When SrTa4O11 in P6322 (+1% [1-100] uniaxial strain) is calculated with r²SCAN (remark: doubtful), the harmonic mean of the directional hole effective masses is 1.412 mₑ.
When Li6H2ClF3 in Cm is calculated with r²SCAN, the Debye characteristic temperature from elastic data is 520.3 K.
We ran r²SCAN on Bi4Ti3O12 in I4/mmm and found that its lattice parameter a is 3.817 Å, its lattice parameter c is 32.78 Å, its density ρ is 8.147 g cm⁻³, its mean nearest-neighbor separation is 2.038 Å, its minimum first-shell coordination distance d_min of Bi is 2.292 Å and its maximum first-shell Bi–neighbour separation r_max is 2.902 Å. When it is measured, a = 3.866 Å (Aurivillius, I4/mmm) and the density is 7.96 g/cm³ (tetragonal).
When CrPt9Au2 in P4/mmm (in the unit cell of CrPt9Cu2) is calculated with GGA-PBEsol (remark: doubtful), the average DOS within approximately ±0.4 eV of the Fermi level is 1.062 states/eV per atom and the largest atomic spin magnetic moment is 2.080 μB.
When K2OsRuF12 in C2 is calculated with SevenNet-0 (machine-learned potential) (remark: without LO-TO splitting), the highest phonon wavenumber at q = 0 (without LO–TO splitting) is 625 cm^-1.
When K3In2Br5 in I4/mmm is calculated with GW (G₀W₀@r²SCAN), the calculated lowest direct bandgap is 3.139 eV.
When Au2Cu in Cmmm is calculated with RPA@r²SCAN, the formation energy is -0.04 eV/atom.
When BeMg3Te4 in P-4m2 is calculated with SevenNet-0 (machine-learned potential), the bulk modulus B0 is 43 GPa.